Computed values

Within RPBE//rev-vdW-DF2, the reaction HCOOH* → CHOH* + O* on Ru(0001) precovered with 1.9 (MeCp) per nm² (1.59 nm² cell) is found to have an activation barrier relative to the adsorbed reactant of 0.95 eV. the reaction CH3CH2CH2CH2* → CH3CH2CHCH2* + H* on Rh(100) was studied in optB88-vdW//rev-vdW-DF2 (remark: the same calculation in rev-vdW-DF2 missed its lab check), where its activation barrier relative to the adsorbed reactant equals 0.23 eV. CHNH₂_ads → CHNH_ads + H_ads on aluminum-terminated NiAl(100) was studied in rev-vdW-DF2 (remark: this method missed its lab check), where its activation barrier relative to the adsorbed reactant equals 0.87 eV. the reaction N2H4* → 2 NH2* on Ir(111) precovered with 2.5 Me-amd per nm² (1.61 nm² cell, Me-amd: N,N'-dimethylacetamidinate) was studied in RPBE//rev-vdW-DF2, where its activation barrier relative to the adsorbed reactant equals 0.63 eV and its E_a of the reverse step, with the products adsorbed apart as the reference equals 1.71 eV. Within r2SCAN+rVV10//rev-vdW-DF2, Si₂H₆(ads) → SiH₃SiH₂(ads) + H(ads) on Mo₃Si(110) (Si termination, Si precoverage 8.9 nm⁻²) (A = 1.35 nm²) (remark: the same calculation in rev-vdW-DF2 missed its lab check on clean surfaces' barriers) is found to have an activation barrier relative to the adsorbed reactant of 0.42 eV, an E_a of the reverse step, with the products adsorbed apart as the reference of 1.65 eV and an E_TS relative to the gas-phase reactant of 0.00 eV. bond cleavage in RhF₆* yielding RhF₅* and F* on the Al/Rh-terminated (110) facet of RhAl decorated with Rh adatoms at 15.8 nm⁻² (A = 1.01 nm²) was studied in optB88-vdW//rev-vdW-DF2 (remark: the same calculation in rev-vdW-DF2 missed its lab check on clean surfaces' barriers; the surface itself rearranges; the program warned about an electronic state), where its activation barrier relative to the adsorbed reactant equals 0.29 eV. *CH₃OH → *CH₃ + *OH on the Al-terminated (101̄1) facet of Ni₂Al₃ was studied in optB88-vdW//rev-vdW-DF2 (remark: the same calculation in rev-vdW-DF2 missed its lab check), where its activation barrier relative to the adsorbed reactant equals 0.89 eV and its E_TS relative to the gas-phase reactant equals -0.07 eV. the aluminum–Cl bond-breaking step Al(CH₃CH(CH₂)CH₃)Cl* → Al(CH₃CH(CH₂)CH₃)* + Cl* on the Al-terminated D023 ZrAl₃(110) slab was studied in r2SCAN+rVV10//rev-vdW-DF2 (remark: the same calculation in rev-vdW-DF2 missed its lab check), where its activation barrier relative to the adsorbed reactant equals 0.15 eV.